First-principles data

At the rev-vdW-DF2 level, surface-bound HI on aluminum-terminated Al3Ta(110) (remark: this method missed its lab check; some starts fell apart, so it may be short-lived) shows an adsorption energy E_ads (negative = bound) of -0.33 eV. According to HSE06-D3//r2SCAN+rVV10, N2O on dehydrated amorphous SiO2 with strained, exposed Si and 1.4 free OH/nm² (molecularly adsorbed at 0.69 per nm²) (remark: the same calculation in r2SCAN+rVV10 missed its lab check; one small patch, and a learned potential made the glass; the surface is metastable, as it has a lower form) has an adsorption energy (negative if bound) of -0.26 eV.